{"compound": "tetragonal MgNi₂P₂", "space_group": "I4/mmm, tetragonal", "method": "MACE-MPA-0 (machine-learned potential)", "elastic modulus C44 [GPa]": 21.56, "ν_VRH": 0.391, "vL (polycrystal) [km s⁻¹]": 5.769, "polycrystalline shear wave velocity [km s⁻¹]": 2.443, "elastic Debye temperature θD [K]": 346.5}
{"compound": "monoclinic Sc₆Ru₅Sn", "space_group": "C2/m, monoclinic", "system": "substitutional W impurity at the Sc site (9-fold site), 1 out of 12", "method": "r2SCAN+SOC", "remark": "doubtful: it includes the strain energy of another functional's geometry", "substitution energy [eV]": 1.39}
{"compound": "ScTaGa", "space_group": "P4/nmm", "method": "r2SCAN", "near-Fermi-level density of states (DOS, window half-width ≈ 0.4 eV) [states/eV per atom]": 0.555}
{"compound": "monoclinic CsTlI₄", "space_group": "P2₁/c, monoclinic", "method": "r2SCAN", "ΔHf [eV per atom]": -1.04}